Computed values

With r²SCAN, we obtain for cubic Hf3Ta3N [Fd-3m] a shear modulus of 64 GPa and an elastic modulus (E) of 170 GPa.
With G0W0 with spin-orbit coupling, we obtain for rhombohedral RbLaSe2 [R-3m] a computed electronic band gap of 3.50 eV.